Computed values

MgAgAs-type ErNiSb was studied in DFT-r2SCAN, where its E_form equals -1.0 eV per atom.
ordered Ba0.2Sr0.8Zn (P4/mmm) was studied in DFT-r2SCAN, where its CIELAB lightness equals 83, its CIE 1976 a* coordinate equals 0.00, its b* coordinate in CIELAB colour space equals -1 and its C* equals 1.